Calculated properties

At the r2SCAN+rVV10 level, a shorted capacitor of polar (Pca21) ZrO2 (001) between Mo(110) electrodes (8 cation planes thick, bcc Mo strained to fit the film, abrupt single-domain model, polarization counted from cubic fluorite, with 1 O removed for each outermost cation at its top interface, polarized away from the top interface, at the interface that the polarization points toward) (remark: not checked against measurements; the film reconstructed here) shows a surface density of contacts between the film's O and the electrode's Mo of 12.5 per nm², a length of the shortest contact between oxygen in the film and molybdenum in the electrode of 2.10 Å, an average O(film)–Mo(electrode) contact distance of 2.18 Å, a surface density of contacts between the film's Zr and the electrode's Mo of 27.5 per nm², a length of the shortest contact between zirconium in the film and molybdenum in the electrode of 2.79 Å and an average Zr(film)–Mo(electrode) contact distance of 3.21 Å.